First-principles data

When bis(ethylcyclopentadienyl)ruthenium adsorbed on a full inhibitor layer of CF3COOH (bound by CF3COOH + OH* → C2O2F3* + H2O; 3.4 per nm²) on amorphous SiO2 surface bearing 4.1 OH groups per nm² (1.45 nm² supercell) is calculated with ωB97M-V//r²SCAN+rVV10 (remark: not checked against measurements; crowded by its periodic images; one patch of a glass that a learned potential made; the slab has a lower form), the non-dissociative adsorption energy (negative if bound) is -0.76 eV.